Relaxed structures from a DFT study of the aqueous oxidation of the Si-Si bond of Si(SiH3)2F-SiH3 (a cluster model of silicon) by H2O2 with NH3; 3 further explicit waters, its parts already together, multistep oxidation

They can include metastable forms and fragments. Learned potentials proposed many of the starting structures.

The reactants' complex (1 F, 20 H, 1 N, 5 O and 4 Si atoms, singlet), relaxed in B3LYP-D4 in a continuum of water:
31
pbc="F F F"
F -1.84 3.713 1.179
Si -1.102 2.242 0.834
Si 1.003 2.521 1.854
Si -1.091 2.21 -1.522
Si -2.584 0.729 1.863
O 0.354 -0.737 1.501
O 0.02 -0.095 0.252
N 2.268 -0.129 -1.039
O 0.738 -3.275 -1.931
O 1.232 -3.164 0.755
O -1.463 -1.803 -1.319
H 1.062 1.85 3.179
H 1.216 3.978 2.081
H 2.118 2.019 1.014
H -1.983 1.145 -2.051
H -1.577 3.519 -2.036
H 0.275 1.978 -2.058
H -3.896 1.42 2.018
H -2.12 0.347 3.222
H -2.804 -0.499 1.064
H 0.638 -1.654 1.218
H 0.945 -0.067 -0.27
H 3.007 -0.571 -0.488
H 2.606 0.797 -1.308
H 2.17 -0.676 -1.898
H -0.111 -2.773 -1.84
H 0.482 -4.156 -2.243
H 2.189 -3.19 0.907
H 1.123 -3.263 -0.225
H -0.997 -1.169 -0.721
H -1.877 -1.244 -1.995

The products' complex (1 F, 20 H, 1 N, 5 O and 4 Si atoms, singlet), relaxed in B3LYP-D4 in a continuum of water:
31
pbc="F F F"
F -2.111 -0.517 -2.102
Si -0.8 0.412 -1.261
Si -2.452 2.064 -0.916
Si 0.46 0.173 -3.237
Si -1.757 -2.057 0.236
O 0.488 1.288 -0.323
O -0.683 -0.854 -0.13
N 0.065 0.885 2.381
O 1.564 -1.422 3.014
O 1.903 -1.869 0.347
O 3.1 0.531 -0.317
H -3.493 1.548 0.022
H -1.946 3.34 -0.327
H -3.161 2.422 -2.177
H 0.868 -1.254 -3.406
H -0.334 0.528 -4.449
H 1.71 0.984 -3.288
H -1.819 -3.099 -0.816
H -1.251 -2.682 1.483
H -3.114 -1.518 0.49
H 0.56 2.224 -0.562
H 0.36 1.681 2.954
H 0.59 0.026 2.672
H -0.939 0.732 2.52
H 0.246 1.085 1.361
H 1.732 -1.686 2.072
H 1.034 -2.142 3.388
H 2.489 -1.112 0.115
H 1.01 -1.527 0.125
H 3.517 0.96 0.445
H 2.161 0.857 -0.315

An intermediate (1 F, 20 H, 1 N, 5 O and 4 Si atoms, singlet), relaxed in B3LYP-D4 in a continuum of water:
31
pbc="F F F"
F -0.61 0.488 -3.606
Si -0.483 0.436 -1.81
Si -2.82 0.663 -1.632
Si 0.436 -1.732 -1.992
Si 0.883 2.351 -1.904
O -0.814 1.44 0.741
O -0.275 0.267 0.066
N -1.367 -1.712 1.62
O 1.131 -2.484 2.706
O 1.32 2.157 2.322
O 2.075 -0.306 1.309
H -3.513 -0.11 -2.703
H -3.371 0.185 -0.332
H -3.263 2.079 -1.794
H 1.753 -1.683 -2.69
H -0.454 -2.593 -2.822
H 0.655 -2.447 -0.703
H 1.646 2.642 -0.659
H 1.887 2.219 -3
H 0.09 3.575 -2.222
H -0.046 1.751 1.289
H -2.034 -1.327 2.295
H -1.031 -0.953 0.968
H -1.824 -2.457 1.085
H -0.531 -2.095 2.121
H 1.263 -2.333 3.654
H 1.584 -1.729 2.257
H 1.812 2.897 1.934
H 1.826 1.354 2.063
H 1.27 -0.127 0.758
H 2.806 -0.417 0.681
